Calculated properties

compound; symmetry; theory; remark; formation energy [eV/atom]
CoPt2Mn; I4/mmm, no. 139; DFT (LDA); "not the ground state; doubtful: it includes the strain energy of another functional's geometry"; -0.07
Zn3Hg3CdSe7; R3m, no. 160; PET-MAD-S 1.6 (machine-learned potential); -; -0.56
GaFe7N2; P4/mmm, no. 123; SCAN; doubtful; -0.15
TiW6Ta; P4/mmm, no. 123; rev-vdW-DF2; -; -0.08
CaPt2ZnSn; P4/nmm; DFT (r2SCAN); -; -0.76
BiCoS3; C2/m, no. 12; DFT (LDA); doubtful: it includes the strain energy of another functional's geometry; -0.42
Ag2V; Immm, no. 71; BEEF-vdW; "not the ground state; doubtful"; 0.48
HfZrTiS3Se3; Cm; PET-OMAD-S+D3(BJ) (machine-learned potential); -; -1.43